Simulation summary

Task: estimate the MACE-MPA-0 (machine-learned potential) result for Cs2AgI (space group R3m).
Answer: wavenumber of the lowest-lying optical phonon at the Brillouin zone centre (negative if imaginary) 34.70 cm^-1

Task: estimate the PBE0 result for ordered Ge0.25Si0.75 (space group R3m) ((0001)-plane biaxial strain: -1.6%).
Answer: theoretical band gap E_g 1.60 eV

Q: What does HSE06 give for BaSrB2S5 (space group P1) (remark: doubtful: it includes the strain energy of another functional's geometry)?
A: The E_mix (ref. Sr2B2S5 and Ba2B2S5, both P1) is 17.81 meV per atom.

Task: estimate the r2SCAN result for Au2InGaO4 (space group Pnnm) (remark: without LO-TO splitting).
Answer: highest optical phonon frequency at Γ 693 cm^-1

Q: What does r2SCAN give for PtPdSi (space group F-43m)?
A: The cell volume per atom is 15.4 Å3/atom.

Measurements on GeO2 (rutile, P42/mnm) find a highest zone-centre phonon of 870 cm⁻¹ (single crystal, B2g, Raman).
Q: What does r2SCAN give for germanium dioxide (space group Ibam) (remark: without LO-TO splitting)?
A: The highest optical phonon frequency at Γ is 1052 cm^-1.

Q: What does rev-vdW-DF2 give for PtPdSe4 (space group P-1)?
A: The mean density of states in a window of roughly ±0.4 eV centred on E_F is 0.357 states/eV per atom.

Q: What does r2SCAN give for MgZnCdO3 (space group P1) (remark: without LO-TO splitting)?
A: The highest optical phonon frequency at Γ is 551 cm^-1.